The band of the O-H stretch of weakly hydrogen-bonded OH bonded to Si (one mode per cell) at the reacting site after the step O-H* + HfCl4 → O-HfCl3* + HCl on α-cristobalite SiO₂(101) surface with 2.4 trimethylsiloxy and 2.4 OH groups per nm² (lateral cell size 1.6 nm²) was studied in GGA-PBEsol (remark: one of several forms of this termination; the product may have lower forms), where its mean length of the stretching bonds equals 0.972 Å.